DFT results

1. BaS2Sn in Pmn2_1, Mössbauer signal from 119Sn nuclei: r2SCAN+rVV10 δIS (Sn, rel. to CaSnO3 or SnO2) 3.37 mm/s, Sn quadrupole splitting 0.64 mm/s, electric field gradient Vzz at Sn -7.09 ×10²¹ V/m², ηQ(Sn) 0.76
2. K2P4SnZn3 in Cm, Mössbauer signal from 119Sn nuclei: r2SCAN δIS (Sn, rel. to CaSnO3 or SnO2) 1.61 mm/s, Sn quadrupole splitting 0.49 mm/s, electric field gradient Vzz at Sn -5.88 ×10²¹ V/m², ηQ(Sn) 0.06